DFT results

orthorhombic Cu3Au [#25]
functional: revTPSS
remark: doubtful: it includes the strain energy of another functional's geometry
energy of formation: 0.0 eV/atom
experiment: Cu3Au (phase not stated): formation enthalpy -6.84 kcal/mol (298.15 K)

trigonal PtSnHfTe6 [#156]
functional: DFT (LDA)
calculated band gap: 0.0 eV

trigonal Ag2Cu7 [#162]
functional: EAM (force field)
shear modulus (Hill average): 18.02 GPa
Young's modulus (Hill average): 51.27 GPa
elastic constant C11: 147.4 GPa
elastic constant C12: 94.42 GPa
elastic constant C13: 85.18 GPa
elastic constant C33: 170.7 GPa

tetragonal HgPd5 [#123]
functional: PET-OMAD-S (machine-learned potential)
volume: 15 Å³/atom

tetragonal SnGe7C2 [#119], uniaxial strain ∥ [100]: +1.5%
functional: DFT (PBEsol)
volume: 19 Å³/atom

cubic Cu3Cr [#221]
functional: BEEF-vdW
remark: not the ground state
volume: 13 Å³/atom

beta-MoSi2 [P6222], -0.8% biaxial strain in the (10-10) plane
functional: BEEF-vdW
energy relative to the unstrained cell: 2.854 meV/atom
mean in-plane stress, positive in tension: -4.076 GPa

monoclinic H2TeNF5 [#4]
functional: HSE06+D3(BJ)
calculated smallest direct gap: 4.329 eV

La2AgP2O [C2/m]
functional: DFT (r2SCAN)
mean electron mass: 0.32 m_e

orthorhombic Zn2AgMgS4 [#40]
functional: DFT (r2SCAN)
density: 3.843 g/cm³
mean distance to the nearest neighbour: 2.351 Å
lattice constant a: 7.727 Å
lattice constant b: 7.886 Å
lattice constant c: 11.10 Å
mean distance from the S site to its 4 nearest neighbours: 2.396 Å

rhombohedral Pt2NiCo2 [#160]
functional: EAM (force field)
remark: doubtful: the cell is unstable against strain in DFT
elastic constant C44: 45.73 GPa
Poisson's ratio (Hill average): 0.398
longitudinal speed of sound in a polycrystal: 4.477 km/s
transverse speed of sound in a polycrystal: 1.842 km/s
elastic Debye temperature: 271.3 K

monoclinic C20H12F2N4O4 [#15], (100) in-plane biaxial strain of +1.5%
functional: MACE-MPA-0+D3(BJ) (machine-learned potential)
remark: doubtful: it relaxed to a cell whose proportions differ from the given one's by over 8%
volume: 10 Å³/atom